When K₂AgMg₄Ga₄NOF₂₄(101) surface (Pm) is calculated with r2SCAN, the surface energy γ is 0.46 J m⁻².